First-principles data

orthorhombic Mo1 Si1 Zr1 (Pnma, no. 62), (001) slab, 12.3 Å film | MS-B86bl (remark: doubtful: it includes the strain energy of another functional's geometry) | surface energy 2.5 J/m²
Mg4Zn3 (P63/m), (0001) surface, 9.2 Å film | r2SCAN | density of states within about 0.2 eV of the Fermi level 0.332 states/eV per atom
MgCdSSe (Cm), (010) surface, 6.3 Å film | HSE06 | surface energy 0.4 J/m²
monoclinic La5 O12 Ti2 (C2/m, no. 12) | AM05 | density of states within about 0.4 eV of the Fermi level 0.755 states/eV per atom